Computed values

CuNiO2 (C2/m), +1% (001) biaxial strain
functional: r²SCAN+rVV10
remark: doubtful
net magnetic moment μ: 0.25 μ_B/atom

Zn2Mn2S3Te (Pm)
functional: HSEsol
net magnetic moment μ: 0.00 μ_B/atom